First-principles data

With HSE06-D3(BJ)//r²SCAN+rVV10 with a CCSD(T) cluster correction, we obtain for the ligand transfer F* + CCl4 → Cl* + CFCl3, which hands Cl to a top Si atom (originally bonded to 3 O and 1 F) on F-covered α-cristobalite SiO2(101), 4.9 F per nm² (1.63 nm² cell) (remark: not checked against measurements) a reactant adsorption energy before reaction (negative means binding) of -0.36 eV, a ΔE (separated reactants → separated products) of 0.41 eV, an E(adsorbed products) − E(separated reactants) of 0.07 eV and a ΔE_des of the gaseous product of 0.34 eV.